Simulation summary

Calculations on randomly placed Zn atoms on Si sites in TiSi2 (Fddd) (2.9 per 100 lattice sites, or 4% of the Si sites) with PBEsol yield a typical d_NN(Zn–Zn) of 4.80 Å, a typical d_NN(Zn→Ti) of 2.60 Å, a typical d_NN(Zn→Si) of 2.53 Å, a typical d_NN(Ti–Ti) of 3.15 Å, a typical d_NN(Ti→Si) of 2.53 Å and a typical d_NN(Si–Si) of 2.52 Å.